DFT results

We ran DFT (PBE) on a sheet of Pb4S3O and found that its harmonic average of the effective mass of holes over crystal directions is 0.352 m_e.
When Cd5S2Se2Te [Imm2] is calculated with rev-vdW-DF2 (remark: doubtful: the gap is so narrow that the bands may be inverted), the harmonic average of the effective mass of holes over crystal directions is 0.135 m_e.
When Sr$_{2}$CaAsBr$_{3}$ [P4/mmm, #123] is calculated with LAK, the harmonic average of the effective mass of holes over crystal directions is 0.432 m_e and the Ca<sub>3</sub>AsBr<sub>3</sub>–Sr<sub>3</sub>AsBr<sub>3</sub> mixing energy (Pm-3m endmembers as reference) is 18.37 meV/atom.
When Hf<sub>3</sub>N<sub>8</sub>Si<sub>3</sub> [Imm2] is calculated with DFT (PBEsol) (remark: doubtful), the harmonic average of the effective mass of holes over crystal directions is 2.136 m_e.
We ran DFT (PBE) on a sheet of Sb3Ga3Se6TeS2 and found that its harmonic average of the effective mass of holes over crystal directions is 0.355 m_e.
When ordered W<sub>0.5</sub>Mo<sub>0.5</sub>Te<sub>2</sub> [C2/m] is calculated with DFT (PBEsol) (remark: doubtful), the harmonic average of the effective mass of holes over crystal directions is 1.396 m_e.
We ran WC on AlGa2B3N6 [Cm] and found that its harmonic average of the effective mass of holes over crystal directions is 0.625 m_e.
We ran DFT-LDA on Cd<sub>2</sub>O<sub>6</sub>SnTi [R3] and found that its harmonic average of the effective mass of holes over crystal directions is 1.169 m_e, its shear modulus (VRH average) is 50.11 GPa, its Hill-averaged Young's modulus is 136.3 GPa, its highest Γ-point phonon frequency of the simulation cell is 661.2 cm⁻¹, its CdTiO<sub>3</sub>–CdSnO<sub>3</sub> mixing energy (R-3 endmembers as reference) is 28.56 meV/atom and its ν (Hill average) is 0.360.
We ran DFT-LDA on ScNbCo2Sb2 [R3m] (remark: doubtful) and found that its harmonic average of the effective mass of holes over crystal directions is 1.161 m_e.
We ran DFT (PBEsol) on C<sub>6</sub>Ge<sub>5</sub>Si [P31m] and found that its harmonic average of the effective mass of holes over crystal directions is 0.455 m_e, its shear modulus (VRH average) is 139.1 GPa, its Hill-averaged Young's modulus is 328.8 GPa, its highest Γ-point phonon frequency of the simulation cell is 911.0 cm⁻¹, its GeC–SiC mixing energy (P-6m2 endmembers as reference) is 0.147 meV/atom and its ν (Hill average) is 0.182.
We ran GLLB-SC on TlF-I [P4/nmm] (remark: doubtful) and found that its harmonic average of the effective mass of holes over crystal directions is 2.108 m_e.
When Cd<sub>2</sub>HgS<sub>6</sub>Zn<sub>3</sub> [P1] is calculated with r2SCAN meta-GGA, the harmonic average of the effective mass of holes over crystal directions is 0.397 m_e and the ZnHgS<sub>2</sub>–ZnCdS<sub>2</sub> mixing energy (Cm endmembers as reference) is 0.552 meV/atom.
We ran DFT (PBEsol) on ordered Na<sub>0.75</sub>Li<sub>1.25</sub>O [P-43m] (remark: doubtful) and found that its harmonic average of the effective mass of holes over crystal directions is 1.566 m_e.
When HfO<sub>8</sub>Ti<sub>2</sub>V [Cm] is calculated with DFT (PBE) (remark: doubtful), the harmonic average of the effective mass of holes over crystal directions is 5.693 m_e.
When ordered Ag<sub>5</sub>PS<sub>4</sub>I<sub>0.5</sub>Cl<sub>1.5</sub> [Cm] is calculated with r2SCAN meta-GGA (remark: doubtful), the harmonic average of the effective mass of holes over crystal directions is 1.415 m_e.
When SnPb3O4 [I4mm] is calculated with rev-vdW-DF2, the harmonic average of the effective mass of holes over crystal directions is 2.899 m_e.
We ran rev-vdW-DF2 on Zn3WN4 [Pmn21] and found that its harmonic average of the effective mass of holes over crystal directions is 1.408 m_e.
When a 2D sheet of epsilon-InSe [P-6m2] (3 layers) is calculated with DFT-LDA, the harmonic average of the effective mass of holes over crystal directions is 1.467 m_e.
When AgNaO<sub>6</sub>TiW [R3] is calculated with LDA (VWN) (remark: doubtful), the harmonic average of the effective mass of holes over crystal directions is 1.741 m_e.
We ran r2SCAN meta-GGA on ordered PbS<sub>0.5</sub>Se<sub>0.5</sub> [P3m1] and found that its harmonic average of the effective mass of holes over crystal directions is 0.260 m_e.
We ran DFT (PBE) on KLaTi2O6 [Fm-3m] (remark: doubtful) and found that its harmonic average of the effective mass of holes over crystal directions is 1.265 m_e.
When La2YAlO6 [P21] is calculated with DFT (PBEsol), the harmonic average of the effective mass of holes over crystal directions is 1.808 m_e and the La<sub>3</sub>AlO<sub>6</sub>–Y<sub>3</sub>AlO<sub>6</sub> mixing energy (Cmc21 endmembers as reference) is 4.316 meV/atom.
We ran r2SCAN meta-GGA on a 2D sheet of CrH<sub>2</sub>O<sub>2</sub> [Cmc2<sub>1</sub>] (2 layers) (remark: not the ground state; doubtful) and found that its harmonic average of the effective mass of holes over crystal directions is 1.934 m_e.
When a 2D sheet of Cl<sub>6</sub>NiTi [R3] (1 layer) is calculated with rev-vdW-DF2 (remark: doubtful), the harmonic average of the effective mass of holes over crystal directions is 4.103 m_e.